{"compound": "gaseous SnH2(OH)", "system": "name: dihydrido(hydroxo)tin", "method": "binary-encounter-Bethe (BEB) theory on G0W0 levels//ωB97X-D3(BJ)", "remark": "this method missed its lab check", "peak total electron-impact ionization cross section [Å²]": 6.99}
{"compound": "gaseous Si(vinyl)4", "system": "name: tetravinylsilane", "method": "binary-encounter-Bethe (BEB) theory on Hartree-Fock orbitals with an ωB97M-V threshold", "remark": "this method missed its lab check", "peak total electron-impact ionization cross section [Å²]": 22.2}
{"compound": "gaseous TeH(iPr)", "system": "name: hydrido(isopropyl)tellurium", "method": "binary-encounter-Bethe (BEB) theory on Hartree-Fock orbitals with an ωB97M-V threshold", "remark": "this method missed its lab check", "peak total electron-impact ionization cross section [Å²]": 13.7}
{"compound": "gaseous SiF2(SH)", "system": "name: difluoro(sulfanyl)silicon", "method": "binary-encounter-Bethe (BEB) theory on G0W0 levels//ωB97X-D3(BJ)", "remark": "this method missed its lab check", "peak total electron-impact ionization cross section [Å²]": 8.68}